First-principles data

We ran RPBE//r2SCAN+rVV10 on the reaction As2(g) → As2* (adsorption of a growth species) on clean InSb (110) (slab model with a 1.80 nm² lateral cell) (remark: not checked against measurements; includes a rearrangement of the surface) and found that its adsorption energy (negative values indicate binding) is -0.49 eV.
When a single O2 molecule on freestanding graphene with a pore formed by removing one six-carbon ring and capping each of the 6 edge atoms with one H is calculated with HSE06-D3(BJ) on r2SCAN+rVV10 geometries (remark: r2SCAN+rVV10 missed its lab check on the few such cases measured; the gas may also react with the sheet), the adsorption energy at the physisorption minimum (negative for binding) is -0.092 eV.